Calculations on HfTiO4 (Cm) with GGA-PBE yield an a-axis length of 12.89 Å, a unit cell dimension b of 3.901 Å, a lattice parameter c of 6.812 Å and an angle between the a and c axes of the conventional cell of 107.3 °.